Calculated properties

## PbI2, 2D sheet, +0.5% biaxial strain in its plane
r²SCAN results
ionization potential: 6.72 eV

## SnZnSe2, sheet
HSE06@PBE results
remark: doubtful
ionization potential: 5.87 eV

## NbSe2Cl2, 2D sheet, +1% uniaxial strain in its plane, at right angles to a shortest lattice vector
r²SCAN results
ionization potential: 5.50 eV

## Sn2GeSe6, 2D sheet
GGA-PBEsol results
ionization potential: 5.78 eV

## ScGeBiTe4, sheet, +0.75% biaxial strain in its plane
r²SCAN results
remark: doubtful
ionization potential: 6.05 eV

## ordered GeSe0.5Te0.5, 2D sheet
GGA-PBEsol results
remark: doubtful
ionization potential: 4.18 eV

## ordered Hf0.75Ti0.25S2, 2D sheet
LDA results
ionization potential: 6.34 eV

## CoI2, sheet
MS2 results
ionization potential: 5.82 eV

## ordered Hf0.8Zr0.2Se2, 2D sheet, +0.75% biaxial strain in its plane
r²SCAN results
ionization potential: 6.02 eV

## In3Ga3Se4Te2, 2D sheet
r²SCAN results
remark: doubtful
ionization potential: 5.72 eV

## ordered InTe0.5Se0.5, 2D sheet
r²SCAN results
remark: doubtful
ionization potential: 5.97 eV

## CoCrS2Br2, 2D sheet, +1% uniaxial strain along a shortest lattice vector
HSE results
ionization potential: 6.64 eV

## TiSn3Se8, 2D sheet, -0.75% uniaxial strain in its plane, at right angles to a shortest lattice vector
HSE results
ionization potential: 6.26 eV

## BiSb3SeTe5, sheet, +1% uniaxial strain in its plane, at right angles to a shortest lattice vector
r²SCAN results
remark: doubtful
ionization potential: 5.20 eV

## GeBiSbTe4, 2D sheet, +3.6% biaxial strain in its plane
HSEsol results
remark: doubtful
ionization potential: 5.76 eV

## ordered GaSe0.5S0.5, 2D sheet
LDA+SOC results
remark: doubtful
ionization potential: 6.05 eV

## InGa2TeSe2, 2D sheet, +3% uniaxial strain in its plane, at right angles to a shortest lattice vector, other dimensions held
LDA results
remark: doubtful
ionization potential: 5.31 eV

## SnInBiTe4, sheet
TASK results
remark: doubtful
ionization potential: 5.25 eV

## C3NH5Br, 2D sheet
GGA-PBEsol results
ionization potential: 6.65 eV

## ScAlCl6, 2D sheet, +0.75% biaxial strain in its plane
HSE results
ionization potential: 9.03 eV

## ordered PtS0.5Se1.5, 2D sheet
LDA results
remark: doubtful
ionization potential: 6.18 eV

## Mo2S2SeTe, 2D sheet, +2.4% biaxial strain in its plane
HSE12s results
remark: doubtful
ionization potential: 6.13 eV

## Hf2SSe3, sheet
LDA results
ionization potential: 5.88 eV

## HfZrTi2Se8, sheet, +1% uniaxial strain in its plane, at right angles to a shortest lattice vector
N12-SX results
ionization potential: 5.65 eV

## ordered W0.5Mo0.5O3, 2D sheet, +0.8% biaxial strain in its plane
HSE results
remark: doubtful
ionization potential: 9.32 eV

## ZrSnSSe3, 2D sheet, -1% uniaxial strain in its plane, at right angles to a shortest lattice vector
HSE results
ionization potential: 6.50 eV

## Bi2O2ClBr, 2D sheet, +1% biaxial strain in its plane
GGA-PBEsol results
remark: doubtful
ionization potential: 7.33 eV

## ordered In0.75Ga0.25Te, 2D sheet, -0.75% uniaxial strain along a shortest lattice vector
HSE06@PBE results
ionization potential: 5.73 eV

## CdSn5O6, 2D sheet
r²SCAN results
remark: doubtful
ionization potential: 5.00 eV

## CuCl2, 2D sheet, -1.2% uniaxial strain in its plane, at right angles to a shortest lattice vector
r2SCAN+D4 results
ionization potential: 7.12 eV

## WS2, 2D sheet, +0.5% biaxial strain in its plane
r²SCAN results
ionization potential: 5.85 eV

## TiSn2Se6, 2D sheet, +2% biaxial strain in its plane
r²SCAN results
ionization potential: 6.20 eV